a tunnelling model on r2SCAN (VASP, relaxed) run on Se_Si at the a-Ti0.33(Si,Ge)0.67/Si0.5Ge0.5 contact (sample 3, plane 3, site 1, neighbours: 1 Ge, 3 Si) finished: base-10 logarithm of the contact resistivity in Ω·cm² = -9.50
a tunnelling model on HSE06 + spin-orbit coupling run on substitutional As on Si site 4 (3 Ti and 3 Si neighbors) in layer 2 of the a-Ti0.50Si0.50/Si interface (sample 17) finished: base-10 logarithm of the contact resistivity in Ω·cm² = -9.13
a tunnelling model on r2SCAN (VASP, relaxed) run on Ga substituting for Ge in the amorphous Ti0.50(Si,Ge)0.50 contact film on Si0.5Ge0.5 (site 15 with 5 Ti, 2 Ge and 2 Si neighbors, wide sample 4) finished: base-10 logarithm of the contact resistivity in Ω·cm² = -9.03
a tunnelling model on r2SCAN (VASP, relaxed) run on Al for Si in plane 5 (site 1, with 2 Ge and 2 Si as neighbours) at a contact of amorphous Ti0.50(Si,Ge)0.50 on Si0.5Ge0.5, sample 2 finished: base-10 logarithm of the contact resistivity in Ω·cm² = -9.40